TiPtGa (P6_3/mmc) / HSE06 (remark: doubtful: it includes the strain energy of another functional's geometry) / ΔHf: -0.94 eV per atom
K3Cl2I (P-3m1), (11-20) slab, 6.9 Å slab / r2SCAN+D3(BJ) / E_surf: 0.32 J/m²
WRhPt (I4mm), (100) slab, 5.5 Å slab / r2SCAN / density of electronic states g(E) within roughly 0.2 eV on either side of the Fermi level: 1.109 states/eV per atom
Ca6Sn2O (P-3m1) / HISS / theoretical band-gap energy: 0.52 eV
SrCa2Zn2Si2 (R-3m) / r2SCAN / volume per atom: 26.3 Å^3/atom
MgYAl (P31m) / revTPSS / density of electronic states g(E) within roughly 0.4 eV on either side of the Fermi level: 0.393 states/eV per atom
Pd2SnP (Pnma) / optB88-vdW / density of electronic states g(E) within roughly 0.4 eV on either side of the Fermi level: 0.314 states/eV per atom
B2S2O9 (C2), 2D sheet, 2 layers thick / SOGGA / VBM depth below vacuum: 9.47 eV
Ta10Ge5Si (F222), Ta-site W (WTa) (4-fold site), substituted fraction x = 1/20 / PBEsol / ΔE_sub: 0.86 eV
Zr8Au (I4/mmm), (100) surface, 9.5 Å film / r2SCAN / workfunction: 3.42 eV
Mg2Cd3Se2Te3 (Imm2), neutral Cd vacancy defect (VCd) (site 1 of 3), 30-atom supercell / r2SCAN (remark: doubtful: the moment doesn't fit the electron count, so bands are partly filled on this k-mesh) / total magnetic moment per cell: 1.51 μB / largest on-site spin moment: 0.293 μB
AuAg4Al (Cmmm), (100) slab, 7.8 Å slab / r2SCAN / density of electronic states g(E) within roughly 0.2 eV on either side of the Fermi level: 0.360 states/eV per atom
BaIrGa6 (P4/mmm), Ba-site K (KBa), substituted fraction x = 1/4 / LDA / ΔE_sub: 1.72 eV
MnTiF6 (R-3), neutral F vacancy defect (VF), 32-atom supercell / DD-r2SCANH / theoretical E_LUMO − E_HOMO: 2.568 eV / total magnetic moment per cell: 21 μB / largest on-site spin moment: 4.483 μB
antiperovskite Ca3SnO (Pm-3m), Ge substituting for Sn, 1 in 8 / HSE06 / theoretical maximum gap around the Fermi energy: 0.416 eV / theoretical E_LUMO − E_HOMO: 0.416 eV
LaPt2Zn2 (I4/mmm) / HSE06 / theoretical band-gap energy: 0.00 eV